Crystal  Symmetry  Theory  Zero-frequency electronic refractive index  Electronic dielectric constant  Index of refraction at 589 nm  Δn (long-wavelength limit)  Birefringence (λ = 589 nm)  Abbe coefficient
CaSeO4  I41/a  r2SCAN shifted to the HSE06 gap  1.77  3.15  1.80  0.036  0.038  56